Crystal & Space group & Theory & Bulk modulus B [GPa] \\
\hline
Zr-Ga compound Zr3Ga & P63/mmc, hexagonal & PET-OMat-S (machine-learned potential) & 98 \\